According to r²SCAN+U+rVV10, C1 O5 Sb1 Ti1 in C2/m, #12 has a magnetic moment of 0.00 Bohr magnetons per atom.
At the r²SCAN level, MgCoS2 in R3m shows a magnetic moment of 0.00 Bohr magnetons per atom.
According to r²SCAN+rVV10, Au4 Be1 Cd3 in I4/mmm, #139 has a magnetic moment of 0.00 Bohr magnetons per atom.
According to r²SCAN, hexagonal BiPO4 in P3121 has a magnetic moment of 0.00 Bohr magnetons per atom.
According to r²SCAN, BaSiBi in C2/m has a magnetic moment of 0.00 Bohr magnetons per atom.
At the r²SCAN+rVV10 level, Ga1 Sb1 Sn2 in Pmm2, #25 shows a magnetic moment of 0.00 Bohr magnetons per atom.
According to r²SCAN+rVV10, Bi1 Sc3 Te6 in C2/m, #12 has a magnetic moment of 0.00 Bohr magnetons per atom.
At the r²SCAN level, Ru3Ge in Pnma shows a magnetic moment of 0.00 Bohr magnetons per atom.